r²SCAN run on hexagonal Ti₃Mn₃Ge₂Si in P6̄2m finished: largest site-resolved magnetic moment = 3.22 μB, magnetisation μ0M = 0.67 T, magnitude of the spin polarization at the Fermi level = 45 %, ferromagnetic stabilization energy relative to the lowest competing magnetic order = 94 meV per magnetic atom
r²SCAN run on monoclinic CaZr₅C₃ in P2/c finished: ρ = 5.26 g/cm3, energy above the convex hull of competing phases = 61 meV per atom, cohesion energy = 6.61 eV atom⁻¹, electronic DOS g(EF) = 0.40 per eV per atom
r²SCAN run on Cu2ZnO2 in Ibam finished: magnetic moment per atom = 0.00 Bohr magnetons per atom
AMSET (on r²SCAN's bands) run on Bi2Mg8Te5 in C2, light: 520, lifetime: 1, gap: G0W0, bands: semilocal finished: electron mobility (μe) of the cell's absorber = 336.0 cm²/Vs, hole mobility in the cell = 8.5 cm²/Vs
HSE06 run on olivine LiFePO₄ finished: calculated energy band gap = 4.15 eV
r²SCAN run on (1 1 0) cubic VPt₃ surface in Pm3̄m finished: workfunction = 4.76 eV
r²SCAN run on (0 0 1) tetragonal ordered K₀.₅Na₀.₅TcO₃ surface in P4/mmm finished: surface energy = 0.92 J/m^2
r²SCAN run on orthorhombic BaTi₅GaN₂ in Pbcm finished: ρ = 4.55 g/cm3, energy above the convex hull of competing phases = 85 meV per atom, cohesion energy = 5.26 eV atom⁻¹, electronic DOS g(EF) = 0.62 per eV per atom
PBEsol+DMFT at 600 K with a fixed double counting, paramagnetic run on TaMoFe4GaGe in P4/mmm, double counting: fixed, bands: pbesol, kelvin: 600 finished: Eg (DMFT, paramagnetic) = 0.0 eV, DMFT mass renormalization = 2.21, Sommerfeld parameter γ per f.u. in dynamical mean-field theory (DMFT) = 59.8 mJ/(mol K²), largest dynamically screened local magnetic moment along a single axis in the paramagnetic phase (DMFT) = 0.73 μB, highest DMFT-calculated instantaneous local moment along the quantization axis = 1.84 μB
HSE06 run on orthorhombic La₂Tc₃O₉ in Pmma finished: magnetic moment per atom = 0.00 Bohr magnetons per atom
r²SCAN run on Ru2WO6 in P-421m, (110) surface finished: surface energy = 1.48 J/m^2
r²SCAN+U run on monoclinic Sr₇Cu₄Tc₆O₂₁ in P2/c finished: magnetisation μ0M = 0.00 T, ferromagnetic stabilization energy relative to the lowest competing magnetic order = -325 meV per magnetic atom
r²SCAN+U run on orthorhombic Sr₂LaCoO₅ in Fmmm finished: ρ = 5.70 g/cm3, energy above the convex hull of competing phases = 42 meV per atom
r²SCAN+U run on monoclinic Cs₃FeI₄F in Cm (remark: the magnetic order is undecided) finished: magnetic moment per atom = 0.44 Bohr magnetons per atom
r²SCAN run on Be2SiO4 in I-4 finished: shear elastic modulus = 106 GPa, E = 260 GPa [measured: Be2SiO4 (phenacite, R-3): shear modulus = 98.9 GPa (single crystal, 298 K, isotropic average)]
PBEsol+DMFT at 600 K with a fixed double counting run on cubic Cr₃Pt in Pm3̄n, double counting: fixed, bands: pbesol, kelvin: 600 finished: DMFT magnetic-ion character of the band-edge states (lesser of the two edge values, 0 if there is no gap or a broad band defines it) = 0.00 %
r²SCAN+U+rVV10 run on orthorhombic CuSiO₃ in Pnma finished: largest site-resolved magnetic moment = 0.72 μB, magnetisation μ0M = 0.00 T, ferromagnetic stabilization energy relative to the lowest competing magnetic order = -16 meV per magnetic atom
r²SCAN run on monoclinic FeTa₃N₆ in Cm finished: magnetic moment per atom = 0.04 Bohr magnetons per atom
r²SCAN run on Li6Ni2CuN3 in R-3 finished: volume per atom = 10.6 Å3/atom
r²SCAN run on Mg5Si in R-3m finished: ΔHf = 0.10 eV atom⁻¹
r²SCAN run on triclinic Y₂IrO₅ in P1̄ finished: calculated minimum direct energy gap = 0.22 eV
r²SCAN run on tetragonal Rh₂MnAl in P4/mmm finished: largest site-resolved magnetic moment = 3.97 μB, magnetisation μ0M = 0.00 T, magnitude of the spin polarization at the Fermi level = 0.00 %, ferromagnetic stabilization energy relative to the lowest competing magnetic order = -21 meV per magnetic atom
r²SCAN run on triclinic Cr₃Ir₄MoO₂₀ in P1 finished: ρ = 7.65 g/cm3, cohesion energy = 4.94 eV atom⁻¹, electronic DOS g(EF) = 0.224 per eV per atom
HSEsol run on monoclinic BaSb₂Te₄ in P2₁/c finished: volume per atom = 34.8 Å3/atom
r²SCAN run on Ti2Mo3Al5 in C2/m finished: ΔHf = -0.33 eV atom⁻¹
G0W0 from HSE06 with spin-orbit coupling run on rhombohedral CdSnAs₂ in R3̄m finished: signed inversion gap at the G0W0 level (negative when bands are inverted) = -0.30 eV, G₀W₀ margin of the topological class = 0.30 eV
r²SCAN+U run on CsFe2O4 in P6322 finished: shear elastic modulus = 18 GPa, E = 48 GPa
r²SCAN+rVV10 run on (2 1 1) tetragonal CsAsTe surface in I4̄ (remark: perhaps lowered by a distortion) finished: surface energy = 0.20 J/m^2
r²SCAN run on tetragonal TaRhZn in I4mm finished: ρ = 12.90 g/cm3, energy above the convex hull of competing phases = 159 meV per atom, cohesion energy = 5.28 eV atom⁻¹, electronic DOS g(EF) = 0.53 per eV per atom
r²SCAN run on (202̄1) hexagonal YFe₃Co₂ surface in P6/mmm finished: workfunction = 3.86 eV
r²SCAN+rVV10 run on orthorhombic Ba₂(AsO₄)F in Pbcm finished: magnetic moment per atom = 0.00 Bohr magnetons per atom
r²SCAN+U run on hexagonal FeF₃ in P6/mmm finished: energy gain ΔE of the lowest spin order identified, collinear or noncollinear, vs. the candidate's own order = 8.3 meV per magnetic atom, frozen-geometry noncollinear (NCL) energy gain = 8.8 meV per magnetic atom, angle between the closest noncollinear magnetic moments = 120 degrees, E(lowest collinear) − E(noncollinear) = 8.3 meV per magnetic atom, stabilisation energy of non-coplanar magnetic order with respect to the lowest-energy planar or collinear order = 0.0 meV per magnetic atom, energy of the FM state above the lowest magnetic order (collinear or noncollinear) = 132 meV per magnetic atom